At the PBE level, the (101̄0) wurtzite GaN surface (11.2-Å-thick slab) shows a mean distance to the nearest neighbour of 1.911 Å, a distance between the film's outermost nuclei of 9.275 Å and a shortest distance between two atoms of 1.829 Å.

According to PBEsol, the (001) RuCoSi₂ surface in P2₁ (4.6-Å-thick slab) has a mean distance to the nearest neighbour of 2.333 Å, a distance between the film's outermost nuclei of 3.038 Å and a shortest distance between two atoms of 2.264 Å.

At the PBE level, the (001) eta-AuSn₄ surface in Ccce (13.3-Å-thick slab) shows a mean distance to the nearest neighbour of 2.838 Å, a distance between the film's outermost nuclei of 12.25 Å and a shortest distance between two atoms of 2.754 Å.

According to PBE, the (010) SnSi₂CGe₂ surface in Cm (7.4-Å-thick slab) has a mean distance to the nearest neighbour of 2.102 Å, a distance between the film's outermost nuclei of 6.523 Å and a shortest distance between two atoms of 1.794 Å.

According to PBEsol, a (100) thin film of ordered Hf₀.₅Ti₀.₅Ge₀.₅Si₁.₅ (around 9 Å in thickness, indices relative to the ordered structure's axes, outermost Ge exchanged for Sn) has a mean distance to the nearest neighbour of 2.566 Å, a height between the outermost atoms of 7.466 Å and a distance from a replaced site to the nearest atom of the rest of the film of 2.764 Å.

According to PBEsol, the (010) SrHfRu₄Si₄ surface in C2/m (6.2-Å-thick slab) has a mean distance to the nearest neighbour of 2.469 Å, a distance between the film's outermost nuclei of 4.867 Å and a shortest distance between two atoms of 2.298 Å.

At the PBEsol level, the (110) Ru₂FePb surface in Fm3̄m (4.4-Å-thick slab) shows a mean distance to the nearest neighbour of 2.513 Å, a distance between the film's outermost nuclei of 3.473 Å and a shortest distance between two atoms of 2.400 Å.

According to PBEsol, the (001) orthorhombic PtSi surface in Pnma (5.9-Å-thick slab) has a mean distance to the nearest neighbour of 2.406 Å, a distance between the film's outermost nuclei of 4.868 Å and a shortest distance between two atoms of 2.382 Å.

At the PBEsol level, the (010) Pb₄SnSe₅ surface in R3̄m (6.4-Å-thick slab) shows a mean distance to the nearest neighbour of 2.812 Å, a distance between the film's outermost nuclei of 4.269 Å and a shortest distance between two atoms of 2.664 Å.

At the PBE+D3(BJ) level, a 2D sheet of ordered BiSbSe₀.₅S₀.₅Te₂ in Cm (2-layer-thick film) shows a mean distance to the nearest neighbour of 2.935 Å, a height between the outermost atoms of 17.22 Å and a mean spacing of the layers of 9.846 Å.

According to rev-vdW-DF2, a 2D sheet of MoSeTe in P3̄m1 (2-layer-thick film) has a mean distance to the nearest neighbour of 2.610 Å, a height between the outermost atoms of 10.11 Å and a mean spacing of the layers of 6.538 Å.

At the PBEsol level, the (001) BeHg₂Zn surface in P2₁ (18.8-Å-thick slab) shows a mean distance to the nearest neighbour of 2.387 Å, a distance between the film's outermost nuclei of 19.00 Å and a shortest distance between two atoms of 2.330 Å.

At the PBEsol level, the (112̄0) LiInAsCl surface in R3m (6.3-Å-thick slab) shows a mean distance to the nearest neighbour of 2.463 Å, a distance between the film's outermost nuclei of 4.916 Å and a shortest distance between two atoms of 2.383 Å.

At the r2SCAN+D3(BJ) level, a 2D sheet of 1T-HfS₂ in P3̄m1 (4-layer-thick film) shows a mean distance to the nearest neighbour of 2.535 Å, a height between the outermost atoms of 20.55 Å and a mean spacing of the layers of 5.894 Å.

According to r2SCAN, the (010) ordered AlAs₀.₇₅Sb₀.₂₅ surface in Cm (8.2-Å-thick slab) has a mean distance to the nearest neighbour of 2.459 Å, a distance between the film's outermost nuclei of 7.108 Å and a shortest distance between two atoms of 2.416 Å.

At the PBEsol level, the (010) surface of Pt2Mo-type VNi2 in Immm (5.3 Å film) shows a mean distance to the nearest neighbour of 2.459 Å, a distance between the film's outermost nuclei of 3.486 Å and a shortest distance between two atoms of 2.440 Å.

According to PBE, the (110) surface of ZrTiO4 in Pmc21 (7.2 Å film) has a mean distance to the nearest neighbour of 1.884 Å, a distance between the film's outermost nuclei of 5.902 Å and a shortest distance between two atoms of 1.796 Å.

At the PBEsol level, the (101̄0) Hf₂TaC₃ surface in P3̄m1 (8.3-Å-thick slab) shows a mean distance to the nearest neighbour of 2.143 Å, a distance between the film's outermost nuclei of 7.079 Å and a shortest distance between two atoms of 2.053 Å.

According to rev-vdW-DF2, a 2D sheet of scacchite (MnCl₂) in R3̄m (3-layer-thick film) (remark: not the ground state) has a mean distance to the nearest neighbour of 2.531 Å, a height between the outermost atoms of 14.48 Å and a mean spacing of the layers of 5.843 Å.

According to PBE, the (11-20) surface of TiSiC2 in P3m1 (8.1 Å film) has a mean distance to the nearest neighbour of 1.885 Å, a distance between the film's outermost nuclei of 6.796 Å and a shortest distance between two atoms of 1.795 Å.

At the LDA level, the (101̄0) HfZr₂N₃ surface in P3̄m1 (11.0-Å-thick slab) shows a mean distance to the nearest neighbour of 2.153 Å, a distance between the film's outermost nuclei of 9.764 Å and a shortest distance between two atoms of 2.007 Å.

According to PBE+D3(BJ), a 2D sheet of ScSbSe₂Te in R3m (2-layer-thick film) has a mean distance to the nearest neighbour of 2.764 Å, a height between the outermost atoms of 16.40 Å and a mean spacing of the layers of 9.614 Å.

According to PBE, a 2D sheet of Bi₄Sb₂Se₆Te₃ has a mean distance to the nearest neighbour of 2.897 Å, a height between the outermost atoms of 7.263 Å, a lattice constant a of 7.327 Å, a lattice constant b of 12.68 Å, a mean distance from Bi to its 6 nearest neighbours of 3.074 Å and a mean distance from Sb to its 6 nearest neighbours of 3.008 Å.

At the PBE level, the (101) surface of φ-AgIn2 in I4/mcm (6.7 Å film) shows a mean distance to the nearest neighbour of 2.891 Å, a distance between the film's outermost nuclei of 5.239 Å and a shortest distance between two atoms of 2.849 Å.

At the PBEsol level, the (111) beta-Mg₂Si surface (7.3-Å-thick slab) shows a mean distance to the nearest neighbour of 2.698 Å, a distance between the film's outermost nuclei of 5.098 Å and a shortest distance between two atoms of 2.665 Å.

According to PBE, the (100) ordered SrHf₀.₅Ti₀.₅O₃ surface in I4/m (11.3-Å-thick slab) has a mean distance to the nearest neighbour of 2.057 Å, a distance between the film's outermost nuclei of 10.52 Å and a shortest distance between two atoms of 1.773 Å.

At the PBE+D3(BJ) level, a 2D sheet of TaS₂ in R3̄m (3-layer-thick film) shows a mean distance to the nearest neighbour of 2.469 Å, a height between the outermost atoms of 15.00 Å and a mean spacing of the layers of 5.950 Å.

According to PBEsol, the (001) rock salt CdS surface (5.4-Å-thick slab) has a mean distance to the nearest neighbour of 2.608 Å, a distance between the film's outermost nuclei of 2.922 Å and a shortest distance between two atoms of 2.608 Å.

According to PBE, the (010) surface of α-Bi2Pd in C2/m (8.7 Å film) has a mean distance to the nearest neighbour of 2.794 Å, a distance between the film's outermost nuclei of 6.749 Å and a shortest distance between two atoms of 2.762 Å.

At the r2SCAN+D3(BJ) level, a 2D sheet of 2H-WSSe (3-layer-thick film) shows a mean distance to the nearest neighbour of 2.450 Å, a height between the outermost atoms of 16.01 Å and a mean spacing of the layers of 6.391 Å.

At the PBEsol level, the (111) vacancy-ordered double perovskite Cs₂TiCl₆ surface (17.6-Å-thick slab) shows a mean distance to the nearest neighbour of 2.613 Å, a distance between the film's outermost nuclei of 14.55 Å and a shortest distance between two atoms of 2.330 Å.

According to PBE, the (0001) hcp Co surface (6.0-Å-thick slab) has a mean distance to the nearest neighbour of 2.453 Å, a distance between the film's outermost nuclei of 3.970 Å and a shortest distance between two atoms of 2.453 Å.